Simulation summary

[CHGNet 0.3.0 (machine-learned potential)] NaYAsBr [P4/mmm, No. 123]: lowest optical-branch frequency at the BZ center (negative for an imaginary mode) = 47.55 cm⁻¹